crystal & space group & theory & remark & result \\
\hline
Ca4Pd2Ag3 & P-3m1 & DFT-r2SCAN & - & 400–700 nm absorption cross section per volume of a sphere in water in the small-particle limit 40 μm²/μm³; 700–1350 nm absorption cross section per volume of a sphere in water in the small-particle limit 5.2 μm²/μm³ \\
AlSiAs3 & Pnma & DFT-HSE06 & - & calculated minimum direct energy gap 1.36 eV; calculated E_gap with SO coupling 0.45 eV \\
Ag3CrBr2Cl6 & C2/m & r2SCAN+U & - & V/N 24 A^3/atom \\
C12H16AgBF4N4O2 & P-4 & r2SCAN+rVV10 & - & elastic stiffness C16 1.1 GPa \\
Ba2CuAgSb2 & P-6m2 & r2SCAN+rVV10 & - & bulk modulus divided by modulus of rigidity 1.53; longitudinal wave speed c_L 3.77 km/s; shear wave velocity 2.23 km/s; mean sound velocity v_m 2.47 km/s; θ_Debye 236 K; minimum lattice thermal conductivity 0.47 W m-1 K-1 \\
Ca2CeNbO6 & Pc & r2SCAN+U & - & E_above_hull 1 meV atom⁻¹; ρ 5.02 g cm⁻³ \\
Ni2RhS4 & Imma & DFT-r2SCAN & metallic, and in good metals electrons carry most of the heat & bulk modulus divided by modulus of rigidity 1.99; longitudinal wave speed c_L 5.47 km/s; shear wave velocity 3.00 km/s; mean sound velocity v_m 3.34 km/s; θ_Debye 399 K; minimum lattice thermal conductivity 1.0 W m-1 K-1 \\
Ag2GeSiSe4 & Pmn2_1 & r2SCAN+rVV10 & - & splitting of the top two valence bands 0.00 eV \\
CoNiRh14 & Amm2 & DFT-r2SCAN & - & V/N 13 A^3/atom \\
Rh2MnSi & P4/mmm & DFT-r2SCAN & - & mean imaginary part of the interband dielectric function from 800 to 2500 nm 31 \\
CuAu & Imma & DFT-r2SCAN & - & Cu 3d orbital occupancy per atom 9.8; normalized first moment of the occupied Cu 3d projected density of states about E_F -2.53 eV; Au 5d orbital occupancy per atom 9.7; normalized first moment of the occupied Au 5d projected density of states about E_F -4.90 eV \\
Y4Sb2PS & P2/m & r2SCAN+rVV10 & - & average net Bader charge per Y atom 1.76 e; average net Bader charge per Sb atom -1.74 e; average net Bader charge per P atom -1.99 e; average net Bader charge per S atom -1.59 e \\
Sr4CoFeO8 & Cmmm & r2SCAN+U & - & average QTAIM atomic volume of Sr 16.1 Å^3; average QTAIM atomic volume of Co 7.1 Å^3; average QTAIM atomic volume of Fe 6.3 Å^3; average QTAIM atomic volume of O 13.3 Å^3 \\
RbBiCoF6 & P3 & r2SCAN+U shifted to the HSE06 gap & - & n(0) 1.57; high-frequency relative permittivity 2.46; optical constant n at 589 nm 1.59; zero-frequency electronic birefringence Δn(0) 0.052; optical birefringence at 589 nm 0.056; Abbe's number 46 \\
Sc4Co2NiGa & R-3m & DFT-r2SCAN & - & Sc 3d orbital occupancy per atom 1.9; normalized first moment of the occupied Sc 3d projected density of states about E_F -1.85 eV; Co 3d orbital occupancy per atom 7.8; normalized first moment of the occupied Co 3d projected density of states about E_F -2.05 eV; Ni 3d orbital occupancy per atom 8.8; normalized first moment of the occupied Ni 3d projected density of states about E_F -2.34 eV \\
Rb3V2Br9 & P63/mmc & r2SCAN+U+rVV10 & - & mean V spin magnetic moment including the spin polarization it induces 2 μ_B \\
YScO3 & P63/mmc & DFT-r2SCAN & - & average QTAIM atomic volume of Y 12.4 Å^3; average QTAIM atomic volume of Sc 9.2 Å^3; average QTAIM atomic volume of O 15.3 Å^3 \\
Sc3MgO & Cm & DFT-r2SCAN & - & V/N 20 A^3/atom \\
YInSn2Br8 & P2/m & r2SCAN+rVV10 & - & V/N 35 A^3/atom \\
GaMoO4 & I4_1md & r2SCAN+U & - & electron band mass 3.60 m_0 \\
C20H26CoF8N4O10 & P-1 & r2SCAN+rVV10 & - & bulk modulus B_0 18 GPa \\
RbGdCuTe3 & Cmcm & r2SCAN+rVV10 & - & enthalpy of formation -1.1 eV/atom \\
Sr4AuSb2 & R-3m & r2SCAN+rVV10 & - & density of states at the Fermi level with spin-orbit coupling 0.54 per eV per atom \\
Mg2AuZn & P4/mmm & DFT-r2SCAN & - & R(450 nm) 85 %; R(550 nm) 87 %; R(633 nm) 88 %; R(650 nm) 88 % \\